AlSeCl (P2_1/c) by r2SCAN+rVV10 -> magnetization M 0.00 μB per atom
TaCa2Na3O6 (Fddd) by r2SCAN meta-GGA -> magnetization M 0.00 μB per atom
InSb2O6 (P-31m) by DFT (PBEsol) -> magnetization M 0.00 μB per atom
SnSbTe (P3m1) by DFT (PBEsol) -> magnetization M 0.00 μB per atom